| Compound | System | Functional | Remark | Result |
|---|---|---|---|---|
| gaseous SiEt(OMe)2 | name: ethyldimethoxosilicon | G0W0@ωB97X-D3(BJ)//ωB97X-D3(BJ) | not checked against measurements | electron binding energy of occupied level 1, numbered downward from the highest with degenerate levels taken together 7.6 eV; electron binding energy of occupied level 2, numbered downward from the highest with degenerate levels taken together 10.6 eV; electron binding energy of occupied level 3, numbered downward from the highest with degenerate levels taken together 10.9 eV; electron binding energy of occupied level 4, numbered downward from the highest with degenerate levels taken together 11.3 eV; electron binding energy of occupied level 5, numbered downward from the highest with degenerate levels taken together 11.7 eV; electron binding energy of occupied level 6, numbered downward from the highest with degenerate levels taken together 11.9 eV |
| gaseous Ti(OtBu)2 | name: bis(tert-butoxo)titanium | G0W0@ωB97X-D3(BJ)//ωB97X-D3(BJ) | not checked against measurements | electron binding energy of occupied level 1, numbered downward from the highest with degenerate levels taken together 6.4 eV; electron binding energy of occupied level 2, numbered downward from the highest with degenerate levels taken together 7.6 eV; electron binding energy of occupied level 3, numbered downward from the highest with degenerate levels taken together 9.8 eV; electron binding energy of occupied level 4, numbered downward from the highest with degenerate levels taken together 10.3 eV; electron binding energy of occupied level 5, numbered downward from the highest with degenerate levels taken together 12.4 eV; electron binding energy of occupied level 6, numbered downward from the highest with degenerate levels taken together 12.7 eV |
| gaseous SnH2(PMe3) | name: dihydrido(trimethylphosphine)tin | G0W0@ωB97X-D3(BJ)//ωB97X-D3(BJ) | - | electron binding energy of occupied level 1, numbered downward from the highest with degenerate levels taken together 7.4 eV |
| gaseous Ru(N2) | name: (dinitrogen)ruthenium | G0W0@ωB97X-D3(BJ)//ωB97X-D3(BJ) | not checked against measurements | electron binding energy of occupied level 1, numbered downward from the highest with degenerate levels taken together 6.7 eV; electron binding energy of occupied level 2, numbered downward from the highest with degenerate levels taken together 7.1 eV; electron binding energy of occupied level 3, numbered downward from the highest with degenerate levels taken together 7.4 eV; electron binding energy of occupied level 4, numbered downward from the highest with degenerate levels taken together 7.7 eV; electron binding energy of occupied level 5, numbered downward from the highest with degenerate levels taken together 7.9 eV; electron binding energy of occupied level 6, numbered downward from the highest with degenerate levels taken together 8.4 eV |
| gaseous ZrCl3(NEt2) | name: trichloro(diethylamido)zirconium | G0W0@ωB97X-D3(BJ)//ωB97X-D3(BJ) | not checked against measurements | electron binding energy of occupied level 1, numbered downward from the highest with degenerate levels taken together 9.4 eV; electron binding energy of occupied level 2, numbered downward from the highest with degenerate levels taken together 11.4 eV; electron binding energy of occupied level 3, numbered downward from the highest with degenerate levels taken together 11.4 eV; electron binding energy of occupied level 4, numbered downward from the highest with degenerate levels taken together 11.7 eV; electron binding energy of occupied level 5, numbered downward from the highest with degenerate levels taken together 12.2 eV; electron binding energy of occupied level 6, numbered downward from the highest with degenerate levels taken together 12.7 eV |
| gaseous AlCl(NMe2) | name: chloro(dimethylamido)aluminium | G0W0@ωB97X-D3(BJ)//ωB97X-D3(BJ) | not checked against measurements | electron binding energy of occupied level 1, numbered downward from the highest with degenerate levels taken together 8.4 eV; electron binding energy of occupied level 2, numbered downward from the highest with degenerate levels taken together 8.9 eV; electron binding energy of occupied level 3, numbered downward from the highest with degenerate levels taken together 11.9 eV; electron binding energy of occupied level 4, numbered downward from the highest with degenerate levels taken together 12.3 eV; electron binding energy of occupied level 5, numbered downward from the highest with degenerate levels taken together 13.3 eV; electron binding energy of occupied level 6, numbered downward from the highest with degenerate levels taken together 13.7 eV |
| gaseous Zn(SiMe3) | name: (trimethylsilyl)zinc | G0W0@ωB97X-D3(BJ)//ωB97X-D3(BJ) | not checked against measurements | electron binding energy of occupied level 1, numbered downward from the highest with degenerate levels taken together 6.4 eV; electron binding energy of occupied level 2, numbered downward from the highest with degenerate levels taken together 9.2 eV; electron binding energy of occupied level 3, numbered downward from the highest with degenerate levels taken together 10.0 eV; electron binding energy of occupied level 4, numbered downward from the highest with degenerate levels taken together 10.9 eV; electron binding energy of occupied level 5, numbered downward from the highest with degenerate levels taken together 13.7 eV; electron binding energy of occupied level 6, numbered downward from the highest with degenerate levels taken together 14.4 eV |
| gaseous ReF | name: rhenium monofluoride | G0W0@ωB97X-D3(BJ)//ωB97X-D3(BJ) | not checked against measurements; a ground state's spin is unsure | electron binding energy of occupied level 1, numbered downward from the highest with degenerate levels taken together 7.5 eV; electron binding energy of occupied level 2, numbered downward from the highest with degenerate levels taken together 9.6 eV; electron binding energy of occupied level 3, numbered downward from the highest with degenerate levels taken together 10.0 eV; electron binding energy of occupied level 4, numbered downward from the highest with degenerate levels taken together 10.5 eV; electron binding energy of occupied level 5, numbered downward from the highest with degenerate levels taken together 14.7 eV; electron binding energy of occupied level 6, numbered downward from the highest with degenerate levels taken together 15.5 eV |
| gaseous As(vinyl)2 | name: divinylarsenic | G0W0@ωB97X-D3(BJ)//ωB97X-D3(BJ) | not checked against measurements | electron binding energy of occupied level 1, numbered downward from the highest with degenerate levels taken together 7.6 eV; electron binding energy of occupied level 2, numbered downward from the highest with degenerate levels taken together 9.8 eV; electron binding energy of occupied level 3, numbered downward from the highest with degenerate levels taken together 10.0 eV; electron binding energy of occupied level 4, numbered downward from the highest with degenerate levels taken together 10.1 eV; electron binding energy of occupied level 5, numbered downward from the highest with degenerate levels taken together 10.6 eV; electron binding energy of occupied level 6, numbered downward from the highest with degenerate levels taken together 10.9 eV |
| gaseous RhOBr | name: bromooxorhodium | G0W0@ωB97X-D3(BJ)//ωB97X-D3(BJ) | not checked against measurements | electron binding energy of occupied level 1, numbered downward from the highest with degenerate levels taken together 9.8 eV; electron binding energy of occupied level 2, numbered downward from the highest with degenerate levels taken together 9.9 eV; electron binding energy of occupied level 3, numbered downward from the highest with degenerate levels taken together 10.0 eV; electron binding energy of occupied level 4, numbered downward from the highest with degenerate levels taken together 10.0 eV; electron binding energy of occupied level 5, numbered downward from the highest with degenerate levels taken together 10.5 eV; electron binding energy of occupied level 6, numbered downward from the highest with degenerate levels taken together 10.9 eV |
| gaseous GaH2(NH2) | name: amidodihydridogallium | G0W0@ωB97X-D3(BJ)//ωB97X-D3(BJ) | - | electron binding energy of occupied level 1, numbered downward from the highest with degenerate levels taken together 9.9 eV |
| gaseous OsOCl4 | name: tetrachlorooxoosmium | G0W0@ωB97X-D3(BJ)//ωB97X-D3(BJ) | not checked against measurements | electron binding energy of occupied level 1, numbered downward from the highest with degenerate levels taken together 10.4 eV; electron binding energy of occupied level 2, numbered downward from the highest with degenerate levels taken together 11.0 eV; electron binding energy of occupied level 3, numbered downward from the highest with degenerate levels taken together 11.8 eV; electron binding energy of occupied level 4, numbered downward from the highest with degenerate levels taken together 12.4 eV; electron binding energy of occupied level 5, numbered downward from the highest with degenerate levels taken together 13.3 eV; electron binding energy of occupied level 6, numbered downward from the highest with degenerate levels taken together 13.8 eV |
| gaseous TiCl4(PMe3) | name: tetrachloro(trimethylphosphine)titanium | G0W0@ωB97X-D3(BJ)//ωB97X-D3(BJ) | not checked against measurements | electron binding energy of occupied level 1, numbered downward from the highest with degenerate levels taken together 9.4 eV; electron binding energy of occupied level 2, numbered downward from the highest with degenerate levels taken together 10.7 eV; electron binding energy of occupied level 3, numbered downward from the highest with degenerate levels taken together 11.3 eV; electron binding energy of occupied level 4, numbered downward from the highest with degenerate levels taken together 12.2 eV; electron binding energy of occupied level 5, numbered downward from the highest with degenerate levels taken together 12.4 eV; electron binding energy of occupied level 6, numbered downward from the highest with degenerate levels taken together 12.8 eV |
| gaseous Se(CF3) | name: (trifluoromethyl)selenium | G0W0@ωB97X-D3(BJ)//ωB97X-D3(BJ) | not checked against measurements | electron binding energy of occupied level 1, numbered downward from the highest with degenerate levels taken together 10.1 eV; electron binding energy of occupied level 2, numbered downward from the highest with degenerate levels taken together 10.5 eV; electron binding energy of occupied level 3, numbered downward from the highest with degenerate levels taken together 11.7 eV; electron binding energy of occupied level 4, numbered downward from the highest with degenerate levels taken together 13.0 eV; electron binding energy of occupied level 5, numbered downward from the highest with degenerate levels taken together 13.3 eV; electron binding energy of occupied level 6, numbered downward from the highest with degenerate levels taken together 15.6 eV |
| gaseous Cr(CO)5(OH2) | name: aquapentacarbonylchromium | G0W0@ωB97X-D3(BJ)//ωB97X-D3(BJ) | not checked against measurements | electron binding energy of occupied level 1, numbered downward from the highest with degenerate levels taken together 7.4 eV; electron binding energy of occupied level 2, numbered downward from the highest with degenerate levels taken together 7.8 eV; electron binding energy of occupied level 3, numbered downward from the highest with degenerate levels taken together 13.7 eV; electron binding energy of occupied level 4, numbered downward from the highest with degenerate levels taken together 14.2 eV; electron binding energy of occupied level 5, numbered downward from the highest with degenerate levels taken together 14.3 eV; electron binding energy of occupied level 6, numbered downward from the highest with degenerate levels taken together 14.9 eV |
| gaseous Ge(SH) | name: (sulfanyl)germanium | G0W0@ωB97X-D3(BJ)//ωB97X-D3(BJ) | not checked against measurements | electron binding energy of occupied level 1, numbered downward from the highest with degenerate levels taken together 7.5 eV; electron binding energy of occupied level 2, numbered downward from the highest with degenerate levels taken together 10.2 eV; electron binding energy of occupied level 3, numbered downward from the highest with degenerate levels taken together 10.4 eV; electron binding energy of occupied level 4, numbered downward from the highest with degenerate levels taken together 13.4 eV; electron binding energy of occupied level 5, numbered downward from the highest with degenerate levels taken together 13.8 eV; electron binding energy of occupied level 6, numbered downward from the highest with degenerate levels taken together 15.7 eV |